Simulation summary

[LDA] NaCl-type CdTe, (001) biaxial strain, ε = -0.5% (remark: doubtful): N(E_F) = 0.506 states/eV per atom
[LDA] Sn7Ge2Si7 [P3m1] (remark: doubtful: it includes the strain energy of another functional's geometry): E_f = 0.2 eV per atom
[PBE] tetragonal NiMnBa2O6 [P4/mmm, #123], +1% [110] uniaxial strain: average DOS within approximately ±0.2 eV of the Fermi level = 0.956 states/eV per atom, spin polarisation of the electronic states near the Fermi level = 2.40 %, largest atomic spin magnetic moment = 2.408 μB, strain energy per atom = 0.735 meV atom⁻¹, uniaxial stress (tension positive) = 1.827 GPa
[PBE] orthorhombic LiNaSb2Se4 [Pmm2, #25], +2% [001] uniaxial strain: calculated band-gap energy = 0.3 eV
[SevenNet-l3i5 (machine-learned potential)] tetragonal TiZn2SiO6 [P4/mmm, #123]: G_H = 80.48 GPa, E_VRH = 214.1 GPa, elastic stiffness coefficient c11 = 338.1 GPa, elastic stiffness coefficient c12 = 175.0 GPa, elastic stiffness coefficient c13 = 140.5 GPa, elastic stiffness coefficient c33 = 307.8 GPa
[PET-MAD-S 1.6 (machine-learned potential)] monoclinic Ni2PtRuSi4 [Pm, #6], +1.5% [100] uniaxial strain: strain energy per atom = 0.753 meV atom⁻¹, uniaxial stress (tension positive) = 1.173 GPa
[PBE+D3] cubic SiO2 [P2_13, #198], +2.4% [110] uniaxial strain (remark: doubtful): directionally averaged hole effective mass (harmonic mean) = 1.977 m₀
[LDA+U] rhombohedral Bi2CoGeO6 [R3, #146], (0001)-plane biaxial strain: -2.25%, cell clamped out of plane: magnetization M = 0.3 μ_B/atom
[r2SCAN+D3(BJ)] hexagonal ZnCuLi6 [P-6m2, #187]: calculated band-gap energy = 0.0 eV
[r2SCAN] WSn3S7Se [P3m1]: average DOS within approximately ±0.4 eV of the Fermi level = 0.170 states/eV per atom
[PBE+D3(BJ)] orthorhombic In2Na2O3Se [Imm2, #44]: V/N = 17 Å³/atom
[LDA] monoclinic ordered In0.5Ga0.5Sb [Pm, #6]: E_rel (reference: Cm ordering, 58% unlike pairs) = 5.157 meV atom⁻¹
[r2SCAN] rhombohedral Ti2AlCuO6 [R3, #146], (0001) biaxial strain, ε = -1.2% (remark: doubtful): low-frequency dielectric constant = 25
[LDA] trigonal AgSbSe2 [P3m1, #156], at a pressure of 2 GPa: V/N = 27 Å³/atom
[HSEsol] TiZrPt2S8, atomically thin sheet: calculated E_g (direct) = 1.367 eV
[PBEsol] Sr2NiMoO6 [I4/m], +2% uniaxial strain along [100]: magnetization M = 0.2 μ_B/atom